Simulation summary

| formula | symmetry | case | theory | remark | result | measured |
|---|---|---|---|---|---|---|
| PbBi₂Nb₂O₉ (lead bismuth niobate) | I4/mmm | (001) surface plane | DFT (r2SCAN) | perhaps lowered by a distortion | surface energy 0.75 J/m2 | - |
| hexagonal Zr (0001) on trigonal BaMg₂As₂ (0001) | - | - | r2SCAN+rVV10 with HSE06 band edges | this method failed a lab check: a barrier's change between two metals on one substrate | electron barrier 0.0678 eV; hole barrier 1.51 eV | - |
| antifluorite K₂Te (111) on an orthorhombic CaSO₄ (010) substrate | - | - | r2SCAN+rVV10 with HSE06 band edges | - | valence offset (film less substrate) 4.07 eV; conduction offset (film less substrate) -1.37 eV | - |
| F-43m CdTe(110) on P63/mmc GaSe(0001) | - | - | r2SCAN+rVV10 with HSE06 band edges | - | valence offset (film less substrate) 0.0353 eV; conduction offset (film less substrate) -0.467 eV | - |
| ML SnS₂ contacted by Ti (101̄1) | - | - | r2SCAN+rVV10 with HSE06 band edges | the sheet didn't stay whole; this method failed a lab check: a barrier's change between two contacts, against spectra | electron barrier 0.516 eV; hole barrier 1.95 eV | - |
| YSr₂O₃ | Immm | - | DFT (r2SCAN) | - | net moment 0.00 μB/atom | - |
| rhombohedral RbLaO₂ (101̄4) on a tetragonal SnO₂ (100) substrate | - | - | r2SCAN+rVV10 with HSE06 band edges | - | valence offset (film less substrate) 2.49 eV; conduction offset (film less substrate) 4.38 eV | - |
| monoclinic Ni₃Sn₄ (001) grown on rhombohedral Bi₂Te₃ (0001) | - | - | r2SCAN+rVV10 | this method failed a lab check: work of separation | work of separation 0.698 J/m² | - |
| Ruddlesden-Popper barium orthostannate | I4/mmm | - | DFT (r2SCAN) | - | shear modulus 56 GPa; Young's modulus 144 GPa | - |
| Zn (0001) on top of ZnTiO₃ (101̄4) | - | - | r2SCAN+rVV10 | - | spacing 1.98 Å | - |
| VSi₂/Si (100) | - | - | r2SCAN with HSE06 band edges | - | electron barrier 0.655 eV; hole barrier 0.464 eV | VSi2 on Si: Schottky barrier for electrons = 0.65 eV (n-type) |
| P63/mmc C(0001) on Pm-3m Na3OCl(100) | - | - | r2SCAN+rVV10 | this method failed a lab check: work of separation | work of separation 0.263 J/m² | - |